DFT results

compound, system, method, remark, initial-state oxygen 1s core-electron binding energy minus its mean value in the film without defects [eV], initial-state O 1s core-level binding energy shift relative to the same atom in the defect-free structure [eV]
low-density non-crystalline InGaZnO4 (mass density 4.75 g/cm³), "O atom (bonded to 2 In and 1 Ga; 3.19 Å from the defect) at an O vacancy (charge 0; the missing O was bonded to 3 In and 1 Ga; nearest metals In at 1.6 Å, In at 2.2 Å, In at 2.5 Å, Ga at 2.6 Å and Zn at 3.4 Å)", r2SCAN, not checked against measurements; a learned potential made the glass; with the core hole its sign may differ, -0.58, -0.22